Computed values

Q: What does r²SCAN+rVV10 give for Rb2VSe3 (C2/m)?
A: The electric field gradient V_zz at V is 5.30 ×10²¹ V/m², the quadrupole asymmetry parameter for vanadium is 0.65, the absolute value of the nuclear quadrupole coupling constant of vanadium is 6.66 MHz and the maximum vanadium nuclear quadrupole resonance (NQR) frequency is 1.37 MHz.